PBE0 predicts that LaScInN3 (space group Imm2) has a calculated smallest direct gap of 2.139 eV.
EV93 gives Al7P4As3 (space group R3m) a calculated smallest direct gap of 2.656 eV.